DFT results

Q: What does r²SCAN+rVV10 give for InSb2Te4 (R-3m)?
A: The theoretical Eg (freestanding monolayer) is 0.00 eV.